DFT results

## reduced-density amorphous InGaZnO₄ (ρ = 5.53 g cm⁻³), O atom (bonded to 1 Ga and 2 Zn; 3.06 Å from the defect) at an O vacancy (charge 0; the missing O was bonded to 1 In, 1 Ga and 1 Zn; nearest metals Zn at 1.4 Å, Ga at 1.7 Å, In at 1.9 Å, Zn at 2.8 Å and Zn at 3.4 Å)
HSE06 on r²SCAN geometries results
remark: such values missed their lab check; a learned potential made the glass
quadrupole coupling C_Q of ¹⁷O: 4.80 MHz